When a neutral Se<sub>i</sub> center in MgCdZn<sub>2</sub>Se<sub>4</sub> (Pmm2, orthorhombic) (32-atom host supercell, chemical potentials taken from the elemental phases) is calculated with MS-PBEl (remark: doubtful: it includes the strain energy of another functional's geometry), the formation enthalpy is 1.58 eV.
We ran r²SCAN on an As<sub>Se</sub> center in ordered PdSe<sub>0.5</sub>S<sub>1.5</sub> (P2<sub>1</sub>, monoclinic) (1 in every 4 substituted) (remark: doubtful: it includes the strain energy of another functional's geometry) and found that its energy of substitution is 0.26 eV.